Formula, Space group, Theory, Remark, Result
SrMoWS6, C2/m, HSE06, -, E_form -0.84 eV atom⁻¹
Pt2RhAl3, P4/mmm, r²SCAN, -, mean density of states in a window of roughly ±0.2 eV centred on E_F 0.368 states/eV per atom
Li3MgPt4Zn4, Cm, r2SCAN+SOC, -, E_form -0.57 eV atom⁻¹
Cr3Ga2, P4/mbm, GGA-PBEsol, not the ground state, net magnetic moment μ 0.40 μB/atom